Computed values

[r2SCAN+rVV10] Ca3Ga2Bi4 (C2/c): DOS at EF = 0.030 per eV per atom